First-principles data

bare (110) face of tungsten, tetrakis(dimethylamido)molybdenum adsorbed on a full inhibitor layer of acetylacetone (enol) (bound by Hacac → C5H7O2* + ½ H2; 2.7 per nm²), 1.48 nm² supercell by r²SCAN+rVV10 (remark: not checked against measurements) => molecular adsorption energy (negative if bound) -0.73 eV